Simulation summary

| Formula | Symmetry | System | Method | True tensile stress at 11.2% strain [GPa] | True tensile stress at 12.5% strain [GPa] | True tensile stress at 15% strain [GPa] |
|---|---|---|---|---|---|---|
| Ru | P63/mmc | ordered alloy with Rh on 1 of 16 Ru sites, neutral Ru15Rh cell of symmetry P-6m2, in tension along [0001], other stresses relaxed | PBEsol | 43.6 | 42.9 | 42.2 |